{"formula": "H₂O adsorbed on AlN(10-10) carrying a single OH on every top-layer Al and a single H on every top-layer N", "case": "molecular adsorbate, areal density 1.08 nm⁻²", "xc": "r2SCAN+rVV10", "remark": "the surface is metastable, as it has a lower form", "Bader net charge on the adsorbed molecule or its fragments [e]": -0.02, "ΔE_vac on adsorption [eV]": -0.21}
{"formula": "3C-SiC", "case": "Ta dopant on a Si site (Ta_Si), optimal growth conditions for doping, Ta at -1.35 eV and Si at -0.59 eV on a chemical-potential scale where the pure elements are 0", "xc": "r2SCAN with HSE06 band edges", "remark": "not checked against measurements", "formation energy (charge +1, Fermi level at VBM) [eV]": 1.54, "defect formation energy with EF halfway between the VBM and CBM [eV]": 2.65}
{"formula": "Si", "case": "N at an interstitial site (Nᵢ), charge -1, C2 symmetry, local vibrational mode: the highest of 2, an asymmetric Si-N-Si stretch", "xc": "r²SCAN", "ν_harm(¹⁵N) − ν_harm(¹⁴N) for isotopic substitution of the defect N [cm-1]": -32.9}
{"formula": "SiH₄ on the (001) face of fluorinated monoclinic ZrO₂ with 7.5 bridging F/nm²", "case": "molecular adsorbate, areal density 0.93 nm⁻²", "xc": "r2SCAN+rVV10", "deformation energy of the surface [eV]": 0.04, "adsorbate distortion energy [eV]": 0.01, "interaction energy of the strained adsorbate and surface in the distortion/interaction analysis [eV]": -0.47, "E_ads,nl (nonlocal dispersion part of the adsorption energy) [eV]": -0.18, "change in zero-point energy upon adsorption [eV]": 0.05, "maximum harmonic frequency of the adsorbate [cm-1]": 2280}
{"formula": "cubic Y₄PtGa₁₂", "sg": "#229", "case": "at the r2SCAN equilibrium geometry", "xc": "HSE06 + Boltzmann transport with a constant mean free path", "remark": "not checked against measurements", "orbital MR (B ⊥ I, Bλ = 100 T nm, three-axis average) [%]": 8.8, "orbital MR (B ⊥ I, Bλ = 1000 T nm, three-axis average) [%]": 220, "orbital LMR at B × MFP = 100 T nm (mean of three axes) [%]": 5.4, "orbital LMR at B × MFP = 1000 T nm (mean of three axes) [%]": 34}
{"formula": "vacancy of O at the 180° domain wall on (11-20) in R3c LiNbO3", "case": "Y-wall geometry, charge state +2, defect at (0.25, 0.625, 0.875) in the paraelectric parent's rhombohedral setting, one defect per 82 Å² of wall area", "xc": "LDA on r2SCAN+rVV10 geometries", "remark": "not checked against measurements; uncorrected for its images' field, which can attract the wall", "Ea for the wall step through the defect, easier direction [eV]": 0.225, "domain-wall step barrier through the defect, harder direction [eV]": 0.230, "Ea for domain-wall motion past the defect (overall, easy direction) [eV]": 0.225, "largest overall uphill energy for the domain wall to get past the defect, harder of the two directions [eV]": 0.230}
{"formula": "reaction of CuCl with HCOOH to form Cu(HCOO) and HCl in the gas phase", "xc": "collision-limit rate theory on PBE0-D3(BJ)//ωB97X-D3(BJ)", "remark": "the same calculation in ωB97M-V missed its lab check on rates; no saddle was found, and the real rate may be far lower; the pair may be trapped as a complex", "log10 of an upper bound on the high-pressure-limit rate coefficient in cm³ molecule⁻¹ s⁻¹ at 100 °C": -16.6, "log10 of an upper bound on the high-pressure-limit rate coefficient in cm³ molecule⁻¹ s⁻¹ at 200 °C": -15.2, "log10 of an upper bound on the high-pressure-limit rate coefficient in cm³ molecule⁻¹ s⁻¹ at 300 °C": -14.2, "log10 of an upper bound on the high-pressure-limit rate coefficient in cm³ molecule⁻¹ s⁻¹ at 400 °C": -13.5}
{"formula": "amorphous In-Ga-Zn oxide (In:Ga:Zn = 2:3:1)", "case": "O atom (bonded to 2 In and 1 Ga at 1.84 to 2.10 Å), defect-free, quenched sample 2", "xc": "HSE06 on r2SCAN geometries", "remark": "such values missed their lab check; a learned potential made the glass", "¹⁷O quadrupole coupling constant (C_Q) [MHz]": 5.17}
{"formula": "a-In–Ga–Zn–O with cation ratio In:Ga:Zn = 3:1:1", "case": "In atom (bonded to 6 O; 3.19 Å from the defect) at an O vacancy holding one H (charge +1; as H on metal; the missing O was bonded to 1 In and 3 Zn; nearest metals Zn at 2.0 Å, Zn at 2.1 Å, Zn at 2.4 Å, In at 2.5 Å and In at 3.0 Å)", "xc": "HSE06 on r2SCAN geometries", "remark": "such values missed their lab check, which had only other elements; a learned potential made the glass", "C_Q(¹¹⁵In) [MHz]": -351}
{"formula": "amorphous-phase InGaZnO₄", "case": "O atom (bonded to 2 In and 2 Zn; 2.55 Å from the defect) at an O vacancy (charge +2; the missing O was bonded to 3 In and 1 Zn; nearest metals In at 2.2 Å, Zn at 2.3 Å, In at 2.4 Å, In at 2.6 Å and Ga at 3.1 Å)", "xc": "HSE06 on r2SCAN geometries", "remark": "such values missed their lab check; a learned potential made the glass", "¹⁷O quadrupole coupling constant (C_Q) [MHz]": 2.11}
{"formula": "Ca-doped monoclinic Hf₀.₅Zr₀.₅O₂ (P21/c) with Ca on 9.38% of cation sites and charge-compensating vacancies on 4.69% of O sites", "case": "no applied stress, one SQS realization with cell contents Zr₁₅Hf₁₄Ca₃O₆₁", "xc": "GGA-PBEsol", "remark": "not checked against measurements; a more distorted form of the stress-free polar phase is lower", "energy relative to the polar orthorhombic Pca2_1 phase [meV per formula unit]": -53.5}
{"formula": "amorphous In-Ga oxide (In:Ga = 1:1)", "case": "Ga atom (bonded to 4 O; 2.94 Å from the defect) at interstitial H (charge -1; as H on metal; nearest metals In at 1.8 Å, Ga at 2.7 Å, In at 2.8 Å, Ga at 2.9 Å and Ga at 3.1 Å)", "xc": "LAK on r2SCAN geometries", "remark": "such values missed their lab check; a learned potential made the glass; usually not the lowest form at this charge", "C_Q(⁷¹Ga) [MHz]": 25.1}
{"formula": "reaction cyclo[CH2CH2CH2CHCH]* → cyclo[CH2CH2CHCHCH]* + H* on Si-terminated C49-TiSi2(021) (axes a < c < b)", "xc": "harmonic transition-state theory on rev-vdW-DF2", "remark": "this method missed its lab check on barriers", "log10 of the forward rate constant in s⁻¹ at 200 °C": 1.5, "log10 of the forward rate constant in s⁻¹ at 300 °C": 3.6, "log10 of the forward rate constant in s⁻¹ at 400 °C": 5.1, "log10 of the site-normalized backward rate constant in s⁻¹ at unit coverages, 300 °C": 5.5, "log₁₀ of the surface reaction probability per collision from the gas phase at 300 °C": -3.8}
{"formula": "Cu₂O(100) surface bearing 5.6 bridging OH groups per nm², representing the native oxide of copper", "case": "reaction Hf(NMe2)4 → Hf(NMe2)3* + NMe2* (Hf(NMe2)4 = tetrakis(dimethylamido)hafnium) at a full inhibitor layer of aniline (bound by aniline + OH* → C6H6N* + H2O; 4.2 per nm²), less one molecule per cell,, slab cell with a surface area of 1.43 nm²", "xc": "r2SCAN+rVV10", "remark": "not checked against measurements; a product has no bond to the surface, and might desorb; a surface atom is drawn up, over an unknown barrier", "adsorbed-product state energy with respect to the isolated reactants [eV]": -0.43}
{"formula": "the hcp Ru(0001) / about 10 Å of melt-quenched W5Si3 / hcp Ru(0001) junction", "case": "mean of 3 small samples, listed from the bottom up, close-packed rows parallel", "xc": "r2SCAN + Landauer transport", "remark": "this method missed its lab check on sharp joins of pure metals; a learned potential made the glass", "specific resistance (resistance × area) [fΩ m²]": 2.63}
{"formula": "breaking of the Ga-O bond in a cluster model of Ga₂O₃, Ga(OH)F(H₂O)-OGa(OH)₂(H₂O), on reaction with HF in the aqueous phase", "case": "3 additional explicit H₂O, etchant at 1 mol L⁻¹, path starting with binding of the new group at the metal center", "xc": "ωB97M-V/SMD//B3LYP-D4", "remark": "this method missed its lab check; includes the metal's uptake of water; the metal may hold too few waters; forms with a further bridge, which can be much lower, were left out", "ΔG of the reactant complex vs. separated reactants (25 °C) [kJ/mol]": 4.8, "ΔG‡(TS1) relative to separated reactants (Ga–F formation + 2 H transfers, 25 °C) [kJ/mol]": 15.8, "ΔG of the intermediate vs. separated reactants (bond intact, new ligand other than H2O on the metal, 25 °C) [kJ/mol]": -43.2, "Gibbs free energy change ΔG on going from the separated reactants to the second TS (Ga–O scission) at 25 °C [kJ/mol]": -1.8, "ΔGPC relative to isolated reactants (T = 25 °C) [kJ/mol]": -14.4}